Calculated properties

ordered Ge2TeI0.5Br1.5 (R3m, no. 160) by HSE06 hybrid DFT → calculated band gap 1.54 eV
ZrTeI (Pmmn, no. 59) by r²SCAN+rVV10 → calculated band gap 0.00 eV
NaInTeSe (I212121, no. 24) by HSE06 hybrid DFT → calculated band gap 2.22 eV
Rb4P21I (Cmcm, no. 63) by HSE06 hybrid DFT → calculated band gap 1.90 eV
lithium scandium iridium germanide (LiScIrGe) (F-43m, no. 216) by DFT (PBEsol) → calculated band gap 0.00 eV
Zn2NF (Pmc21) by HSE06 hybrid DFT → calculated band gap 2.52 eV [measured: Zn2NF (phase not stated): band gap 2.8 eV]
barium indium telluride (BaIn2Te4) (Cccm, no. 66) by G0W0 with spin-orbit coupling → calculated band gap 1.77 eV
AsPSe3 (R3m, no. 160) by HSE06 hybrid DFT → calculated band gap 0.70 eV
potassium tin sulfide (K3SnS3) (R-3, no. 148) by HSE06 hybrid DFT → calculated band gap 3.12 eV
intermetallic VPd2 (Immm, no. 71) by r2SCAN meta-GGA → calculated band gap 0.00 eV
lanthanum iridium arsenide (LaIrAs) (P213, no. 198) by r²SCAN+rVV10 → calculated band gap 0.00 eV [measured: LaIrAs (I41md): band gap 0 eV (a metal, no gap)]
sodium telluride (NaTe) (Cmcm, no. 63) by r²SCAN+rVV10 → calculated band gap 1.41 eV